r²SCAN+rVV10 gives m-phase ZrO₂ (P21/c) with a tin content of 6.25% of all cations (clamped to the polar phase's (001) plane at 0% biaxial strain, in its own lowest orientation, one quasi-random Zr30Sn2O64 cell) a unit-cell angle β of 98.4 °, a crystal volume per cation-sublattice site of 34.78 Å3 and a σin-plane, mean (+ tensile, − compressive) of -0.3 GPa.